Computed values

HSE06 on r²SCAN geometries predicts that an In atom (neighbours O at 2.06, 2.07, 2.12, 2.20 and 2.21 Å; nearest metal Ga at 2.92 Å; 2.49 Å from the defect) at an O vacancy holding two H (charge +1; as two H on metals; the missing O was bonded to 2 In and 1 Ga; nearest metals Ga at 1.7 Å, In at 2.0 Å, In at 2.4 Å, Ga at 3.3 Å and Zn at 3.9 Å) in amorphous InGaZnO₄ with a low mass density of 4.75 g cm⁻³ (remark: a learned potential made the glass; the structure isn't a minimum in HSE06; this form is never the stable one in HSE06) has a s-like net spin within the atom's PAW radius of -0.004 electrons, a p-orbital spin population in the atom's PAW sphere of -0.002 electrons and a d component of the site-projected spin magnetisation (PAW sphere) of 0.004 electrons.